DFT results

Q: What does PBEsol give for AgCu₂InS₄ (I4̄2m, tetragonal) (lattice parameters set to AgCu₂GaS₄ values)?
A: The resistivity from phonons at 300 K (in the basal plane) is 49.21 μΩ cm, the resistivity from phonons at 300 K (along c) is 40.39 μΩ cm, the electron-phonon coupling constant λ is 0.527 and the electrons' mean free path at 300 K is 3.962 nm.